DFT results

HSE06+D3(BJ) run on monoclinic C2H4O2SSe in Pc, at 4.5 GPa finished: min. optical phonon freq. at Γ (imag. as negative) = 42.76 cm⁻¹
PBE0 run on monoclinic C2N4O4Se3 in C2/c finished: calculated VBM–CBM gap = 2.7 eV
rev-vdW-DF2 run on AlP5N5As in P-6m2 (remark: doubtful: two programs disagree under rev-vdW-DF2) finished: calculated VBM–CBM gap = 0.0 eV
hybrid DFT (HSE06) run on tetragonal Hg2SiTe4 in I-42m finished: bulk elastic modulus = 25 GPa
SevenNet-0 (machine-learned potential) run on hexagonal intermetallic Nd3Pt2In3 in P-62m finished: elastic stiffness c44 = 21.32 GPa, Hill-averaged Poisson ratio = 0.384, v_L (polycrystal) = 3.143 km/s, v_t (polycrystal) = 1.365 km/s, Θ_D (elastic) = 156.0 K
hybrid DFT (HSE06) run on tetragonal intermetallic ZrTl2Ga in I4/mmm finished: min. optical phonon freq. at Γ (imag. as negative) = 47.83 cm⁻¹
DFT-PBEsol run on tetragonal hafnium zirconium titanium oxide (HfZr2TiO8) in I4/mmm finished: calculated minimum vertical band gap = 1.714 eV
DFT-PBEsol run on tetragonal Fe2CuCo2NiGa2 in P-4m2 finished: formation energy from the elements = -0.1 eV atom⁻¹
DFT (r2SCAN) run on cubic intermetallic Nb6FeRh in Pm-3 finished: unit-cell edge length a = 5.100 Å, calculated density = 8.965 g/cc, average distance from each atom to its closest neighbor = 2.605 Å
HISS run on hexagonal Y3MnAl3SiGe in P-6, no spin finished: near-Fermi-level density of states (DOS, window half-width ≈ 0.4 eV) = 0.603 states/eV per atom
DFT (r2SCAN) run on BiVH6 in R-3 finished: near-Fermi-level density of states (DOS, window half-width ≈ 0.2 eV) = 0.758 states/eV per atom, spin polarization ratio near the Fermi energy = 95.29 %, largest on-site spin moment = 1.790 μ_B
HSEsol run on monoclinic CI3F3Ge in C2/m finished: conduction-band effective mass = 1.19 m0
hybrid DFT (HSE06) run on rhombohedral Hf3Mo2C2N3 in R3m, at 7.5 GPa finished: calculated VBM–CBM gap = 0.0 eV
MS2 run on tetragonal intermetallic Ta2Ir in I4/mmm finished: cell volume per atom = 16 A^3/atom
OFR2 run on monoclinic titanium vanadium chromium nitride (TiVCr2N4) in Pm (remark: doubtful: it includes the strain energy of another functional's geometry) finished: ΔE relative to the Pmmm configuration = -3.816 meV per atom
BKS (force field) run on cubic SiO2 in Ia-3d, -1.5% biaxial strain in the (111) plane finished: total energy per atom referenced to zero strain = 2.475 meV per atom, half-trace of the in-plane stress tensor (compression negative) = -1.376 GPa
DFT (r2SCAN) run on monoclinic RbKOsO2F4 in Cm finished: cell volume per atom = 16 A^3/atom
hybrid DFT (HSE06) run on HfZr4Zn in P4/mmm finished: calculated VBM–CBM gap = 0.0 eV
DFT (r2SCAN) run on TlPbI3 in Cmcm, +2.4% biaxial strain in the (001) plane finished: calculated minimum vertical band gap = 2.459 eV; vs experiment: unstrained TlPbI3 (Cmcm): band gap = 2.3 eV
MEAM (force field) run on tetragonal intermetallic MnFeNi6 in P4/mmm finished: min. optical phonon freq. at Γ (imag. as negative) = 142.6 cm⁻¹
MACE-MPA-0 (machine-learned potential) run on tetragonal intermetallic MnFe2Ni in P4/mmm finished: bulk elastic modulus = 153 GPa
DFT (r2SCAN) run on K3Ca2F7 in I4/mmm finished: calculated density = 2.547 g/cc, average distance from each atom to its closest neighbor = 2.335 Å, unit-cell edge length a = 4.411 Å, unit cell dimension c = 22.15 Å, average nearest-neighbor distance at the 6-coordinate Ca site = 2.211 Å
DFT (r2SCAN) run on LiLuO2 in I41/amd finished: calculated density = 7.475 g/cc, average distance from each atom to its closest neighbor = 2.198 Å, unit-cell edge length a = 4.370 Å, unit cell dimension c = 9.953 Å, average nearest-neighbor distance at the 6-coordinate Lu site = 2.216 Å; vs experiment: a = 4.37, c = 9.995 Å (α-RELiO2 (α-FeLiO2 type))
OFR2 run on PbGe4O9 in C2, +1.2% uniaxial strain along [100] (remark: doubtful) finished: hole effective mass (harmonic mean over directions) = 3.025 m0